[GFN1-xTB (tight binding)] fcc Pd: structural energy difference ΔE relative to the bcc phase = -25.09 meV/atom